{"compound": "single Cu adatom on a pseudomorphic Co overlayer two atomic layers thick on Cu(100)", "method": "transition-state theory on PBEsol", "remark": "not checked against measurements; the added element's arrangement is assumed; the prefactor is assumed, and may be tenfold off", "rate per path of the adatom exchange mechanism with a surface-layer atom at 25 °C [s⁻¹]": 1.7e-05, "rate per path of the adatom exchange mechanism with a surface-layer atom at 100 °C [s⁻¹]": 0.049, "rate per path of the adatom exchange mechanism with a surface-layer atom at 250 °C [s⁻¹]": 440, "rate per path of the adatom exchange mechanism with a surface-layer atom at 400 °C [s⁻¹]": 69000}
{"compound": "isolated Mo adatom on a pseudomorphic Ti monolayer on Ta(110)", "method": "transition-state theory on r2SCAN+rVV10 with PBEsol's prefactor", "remark": "not checked against measurements; the program warned about an electronic state; the added element's arrangement is assumed; the prefactor is assumed, and may be tenfold off", "rate per path of the adatom exchange mechanism with a surface-layer atom at 25 °C [s⁻¹]": 0.22, "rate per path of the adatom exchange mechanism with a surface-layer atom at 100 °C [s⁻¹]": 110, "rate per path of the adatom exchange mechanism with a surface-layer atom at 250 °C [s⁻¹]": 120000, "rate per path of the adatom exchange mechanism with a surface-layer atom at 400 °C [s⁻¹]": 6.1e+06}
{"compound": "lone W adatom on the Co-alloyed Mo(110) surface, with Co in 25% of top-layer sites", "method": "transition-state theory on RPBE with PBEsol's prefactor", "remark": "not checked against measurements; the added element's arrangement is assumed; the prefactor is assumed, and may be tenfold off", "rate per path of the adatom exchange mechanism with a surface-layer atom at 25 °C [s⁻¹]": 3.7e-07, "rate per path of the adatom exchange mechanism with a surface-layer atom at 100 °C [s⁻¹]": 0.0023, "rate per path of the adatom exchange mechanism with a surface-layer atom at 250 °C [s⁻¹]": 46, "rate per path of the adatom exchange mechanism with a surface-layer atom at 400 °C [s⁻¹]": 11000}
{"compound": "lone Cu adatom on the Ga-alloyed W(110) surface, with Ga in 25% of top-layer sites", "method": "transition-state theory on PBEsol with r2SCAN+rVV10's prefactor", "remark": "not checked against measurements; the added element's arrangement is assumed; the prefactor is assumed, and may be tenfold off", "rate per path of the adatom exchange mechanism with a surface-layer atom at 25 °C [s⁻¹]": 0.022, "rate per path of the adatom exchange mechanism with a surface-layer atom at 100 °C [s⁻¹]": 13, "rate per path of the adatom exchange mechanism with a surface-layer atom at 250 °C [s⁻¹]": 19000, "rate per path of the adatom exchange mechanism with a surface-layer atom at 400 °C [s⁻¹]": 1.1e+06}
{"compound": "individual Ru ad-atom on Ru(0001) whose topmost layer has one in four atoms replaced by Mg", "method": "transition-state theory on PBEsol", "remark": "not checked against measurements; the added element's arrangement is assumed; the prefactor is assumed, and may be tenfold off", "rate per path of the adatom exchange mechanism with a surface-layer atom at 25 °C [s⁻¹]": 7e-29, "rate per path of the adatom exchange mechanism with a surface-layer atom at 100 °C [s⁻¹]": 1.1e-20, "rate per path of the adatom exchange mechanism with a surface-layer atom at 250 °C [s⁻¹]": 2.4e-11, "rate per path of the adatom exchange mechanism with a surface-layer atom at 400 °C [s⁻¹]": 3.7e-06}